Q: What does r2SCAN+rVV10 give for Na5SnBi4 (P4/mmm)?
A: The magnetic moment is 0.00 μB/atom.

Q: What does DFT-r2SCAN give for La9Ni2In3 (P-3m1)?
A: The magnetic moment is 0.00 μB/atom.

Task: estimate the DFT-PBEsol result for CaMgSi (Pnma).
Answer: magnetic moment 0.00 μB/atom

Task: estimate the r2SCAN+rVV10 result for WIn16Ga15Sb32 (I-4m2) (remark: the magnetic order is undecided).
Answer: magnetic moment 0.00 μB/atom

Q: What does r2SCAN+rVV10 give for PdTeI (P4_2/mmc)?
A: The magnetic moment is 0.00 μB/atom.

Task: estimate the DFT-r2SCAN result for Dy3Au3Bi4 (I-43d) (remark: 4f moments left out).
Answer: magnetic moment 0.00 μB/atom

Task: estimate the HSE06+D3 result for PtAsSe (Pbcn).
Answer: magnetic moment 0.00 μB/atom

Q: What does DFT-r2SCAN give for SrReN3 (C2/c)?
A: The magnetic moment is 0.00 μB/atom.